First-principles data

| crystal | case | method | remark | C 1s CLS vs. the same atom with the defect absent [eV] |
|---|---|---|---|---|
| polar-face SiO₂/4H-SiC interface model 4 | C atom (bonded to 1 C at 1.52 Å and 3 Si at 1.95 to 2.01 Å; 1.5 Å from the defect's centre; 1.3 Å into the 4H-SiC from the interface at the Si face (0001) of 4H-SiC) at a C dangling bond (backed by three C, a C on a Si site of the top layer) (charge +1; 1.2 Å into the 4H-SiC from the interface at the Si face (0001) of 4H-SiC) in a stack | r2SCAN ΔSCF on HSE06 geometries | atoms' shifts narrowly missed their lab check; one small model of the interface | 0.99 |